GGA-PBEsol predicts that V3CrO8 (space group Cmmm) (+0.5% biaxial strain in the (001) plane) has a distance from chromium to the furthest atom in its first coordination sphere of 1.925 Å and an out-of-plane strain ε⊥ for the (001) orientation of -0.401 %.
r²SCAN predicts that orthorhombic Cr3LiO8 (space group Pnnm) (uniaxial [001] strain of +2%) (remark: not the ground state) has a distance from chromium to the furthest atom in its first coordination sphere of 1.979 Å and a mean strain normal to the load axis of -0.717 %.
GGA-PBEsol gives orthorhombic C4CrMoW2 (space group Pmm2) (-0.5% (001) biaxial strain) a distance from chromium to the furthest atom in its first coordination sphere of 2.117 Å and an out-of-plane strain ε⊥ for the (001) orientation of 0.323 %.
GGA-PBE predicts that monoclinic CrO2Pt (space group C2/m) (uniaxial [001] strain of +1.5%) has a distance from chromium to the furthest atom in its first coordination sphere of 1.988 Å and a mean strain normal to the load axis of -0.546 %.
LDA predicts that PdCrO2 (space group C2/m) (+1.5% uniaxial strain along [010]) has a distance from chromium to the furthest atom in its first coordination sphere of 1.938 Å and a mean strain normal to the load axis of -0.368 %.
GGA-PBE gives monoclinic B4CoCrNi2 (space group Pm) (+0.75% (001) biaxial strain) a distance from chromium to the furthest atom in its first coordination sphere of 2.197 Å and an out-of-plane strain ε⊥ for the (001) orientation of -0.901 %.
PBE+D3(BJ) predicts that triclinic Br2Cr (space group P-1) has a distance from chromium to the furthest atom in its first coordination sphere of 2.526 Å.
GGA-PBE predicts that KFeCr2O8 (space group C2/m) (+1% biaxial strain in the (001) plane) has a distance from chromium to the furthest atom in its first coordination sphere of 1.685 Å and an out-of-plane strain ε⊥ for the (001) orientation of -0.867 %.
GGA-PBEsol predicts that monoclinic Co2CrO6Pd3 (space group C2/m) (-0.75% (001) biaxial strain) has a distance from chromium to the furthest atom in its first coordination sphere of 1.932 Å and an out-of-plane strain ε⊥ for the (001) orientation of 0.436 %.
GGA-PBEsol gives orthorhombic Cr3Mo (space group Cmmm) (uniaxial [010] strain of +1%) a distance from chromium to the furthest atom in its first coordination sphere of 2.999 Å and a mean strain normal to the load axis of -0.294 %.
GGA-PBE predicts that orthorhombic Cr2NbSi6 (space group C222) (-1% (001) biaxial strain) has a distance from chromium to the furthest atom in its first coordination sphere of 2.654 Å and an out-of-plane strain ε⊥ for the (001) orientation of 0.478 %.